DFT results

According to DFT (r2SCAN), rhombohedral ZnAl (R$\bar{3}$m) has a mean Bader atomic volume of zinc of 15.6 Å3 and a mean Bader atomic volume of aluminum of 14.9 Å3.